Compound, Space group, Functional, Elastic Debye temperature [K]
In₁₀P₈SbAs, #6, PET-MAD-S 1.6+D3(BJ) (machine-learned potential), 262.9